First-principles data

Calculations on a vacancy on O's site in ZnInGaO4 (R3m) (ordered model, (1 Zn + 3 In)-coordinated O site, neutral, 1e20 defects/cm³, 300 K, relaxation-time approximation) with HSE06 (partly with r²SCAN force constants) + T-matrix and Boltzmann transport (remark: the same calculation in r2SCAN missed its lab check; the real, disordered material conducts heat much less well; a lower structure may have been missed; this charge state may not be the stable one) yield a frequency below which phonons contribute 50% of κL of 1.4 THz and a phonon MFP at 50% thermal conductivity accumulation of 140 nm.

Calculations on β-Ga2O3 (C2/m) containing H_O defects at 9.5×10²⁰ cm⁻³ (1.67% of all O sites) (charge-neutral periodic doping, site bonded to 3 gallium atoms (1 tetrahedral), cell fixed to the undoped r2SCAN lattice, dopant site symmetry m, no spin-orbit interaction) with r²SCAN (remark: not checked against measurements; another form is close in energy, and other methods may prefer it; the Fermi level is uncertain) yield an EF − EC of 0.859 eV.

Calculations on the reaction Co(EtCp)2* → Co(cyclo[C(CHCH3)CHCHCHCH])(EtCp)* + H* on Si-terminated CoSi2(111) with rev-vdW-DF2 (remark: this method missed its lab check; the barrier may be too low, as DFT didn't follow the whole path) yield an intrinsic activation energy of the surface step, from the adsorbed reactant of 1.30 eV and a saddle-point energy with respect to the gaseous reactant of -0.55 eV.

Calculations on the reactant-side complex (gas-phase protolysis, Rh(CH2CHCH2)3 + HCOOH → Rh(CH2CHCH2)2(HCOO) + CH3CHCH2) (spin singlet) with PW6B95-D3(BJ)//ωB97X-D3(BJ) (remark: not checked against measurements) yield an enthalpy relative to the separated reactants at 298 K of -30.4 kJ mol⁻¹.

With r²SCAN ΔSCF on r²SCAN+rVV10 geometries, we obtain for an O atom (in ClMoO2; bonded to Mo, and to Hf of the surface; O-Mo 1.76 Å, O-surface Hf 2.29 Å) of the adsorbed product of the step MoO2Cl2 → MoO2Cl* + Cl* on pristine (-111) facet of m-HfO2 (adsorbed at an areal density of 0.76/nm²) (remark: its lab check passed, but had no case like this; the product may have lower forms) a binding energy Eb of the oxygen 1s level with respect to the vacuum level of the surface without adsorbates (calibrated to one measured line) of 536.54 eV, an oxygen 1s core-electron binding energy shift (ΔCEBE) from the same level in the substrate of 1.05 eV, an O 1s initial-state shift vs. the substrate line of 1.37 eV and a final-state component of the O 1s CLS (referenced to the substrate line) of -0.32 eV.

Calculations on a Ga atom (neighbours O at 1.90, 1.90, 1.97, 1.99 and 2.02 Å; nearest metal Ga at 2.88 Å; 5.86 Å from the defect) at an O vacancy holding one H (charge 0; as H on metal; the missing O was bonded to 3 Ga; nearest metals Ga at 1.7 Å, Ga at 1.9 Å, Ga at 2.2 Å, In at 3.1 Å and Ga at 3.4 Å) in amorphous indium gallium oxide with an atomic In:Ga ratio of 1:5 with HSE06 on r²SCAN geometries (remark: not checked against measurements; a learned potential made the glass; this method's Ga and In couplings were 30 to 70% too small in two measured radicals; the isotropic part lacks core polarization; this form is never the stable one in HSE06) yield an isotropic average Tr(A)/3 of the ⁶⁹Ga hyperfine tensor of 152 MHz, a smallest-magnitude principal value of the ⁶⁹Ga hyperfine tensor of 147 MHz, a principal ⁶⁹Ga HFCC (middle in magnitude) of 147 MHz and a largest-magnitude principal component of the gallium-69 hyperfine interaction of 163 MHz.

With HSE06, we obtain for O-vacancy defect in an a-Ga-Zn-O film composition of Ga:Zn = 1:1 (atomic) (simulation cell of 162 atoms, sample ID 3) (remark: a learned potential made the glass; not checked against measurements) an activation energy for long-range migration out of the deepest trap site, charge +2 of 1.62 eV.

With ωB97M-V//ωB97X-D3(BJ), we obtain for the oxidative addition (OA) reaction between gaseous Ru(dmbd)(CO)2 and CH3CH2I that produces gaseous Ru(C2H5)(dmbd)I(CO)2 (dmbd: 2,3-dimethylbutadiene) a κ_Eckart (highest TS, 100 °C) of 1.1, a κ_Eckart (highest TS, 200 °C) of 1.1, a κ_Eckart (highest TS, 300 °C) of 1.1 and a κ_Eckart (highest TS, 400 °C) of 1.

With rev-vdW-DF2, we obtain for the decomposition of surface-bound SiOH to surface-bound OH and silicon adatom on Ru(10-15) (remark: not checked against measurements) a reaction energy with each species adsorbed separately of -0.03 eV.

Calculations on the reaction Cu(CF3C(O)CC(CF3)O)(vtms)* → Cu(vtms)* + CF3C(O)CC(CF3)O* on Al-terminated θ-CuAl2(001) (vtms: vinyltrimethylsilane, SiC5H12) with rev-vdW-DF2 (remark: this method missed its lab check) yield an intrinsic activation energy of the surface step, from the adsorbed reactant of 0.88 eV.

With transition-state theory on ωB97M-V//r²SCAN+rVV10, we obtain for tricarbonyl(cycloheptatriene)molybdenum adsorbed on a full inhibitor layer of (dimethylamino)trimethylsilane (bound by SiMe3(NMe2) + H* → SiC3H9* + C2H7N; 2.8 per nm²), less one molecule per cell, on non-crystalline SiO2 with 4.1 surface OH groups per square nanometer (1.45 nm² supercell) (remark: not checked against measurements; one patch of a glass that a learned potential made; the slab has a lower form; with estimated vibrations) an Arrhenius activation energy of molecular desorption at 250 °C of 0.71 eV, a log10(k_des/s⁻¹) for molecular desorption at 150 °C of 9.5, a log10(k_des/s⁻¹) for molecular desorption at 250 °C of 11.1 and a log10(k_des/s⁻¹) for molecular desorption at 350 °C of 12.2.

Calculations on a W atom (in F5W; bonded to 5 F, and to 2 Al of the surface) of reacted WF6 (split into F5W (on Al) and F (on Al)) on bare Al(111) surface (adsorbed at an areal density of 0.91/nm²) with PBEsol ΔSCF on r²SCAN+rVV10 geometries (remark: not checked against measurements; other products may be lower; less sure for a transition metal in a compound) yield a XPS chemical shift of W 4f7/2 vs. W bonded to 6 F in WF6(g) (adsorbate-free surface work function added) of -8.11 eV.